Calculated properties

According to DFT-PBEsol, Ti3MoCu2 in P4/mmm, No. 123 has a calculated band gap Eg of 0.00 eV.
According to DFT-r2SCAN, InSnSb in P63mc, No. 186 (+2.4% uniaxial strain parallel to [0001]) has a mean density of states in a window of roughly ±0.2 eV centred on EF of 0.396 states/eV per atom, an E_strained − E_unstrained of 2.247 meV/atom and a uniaxial stress σ (positive in tension) of 0.934 GPa.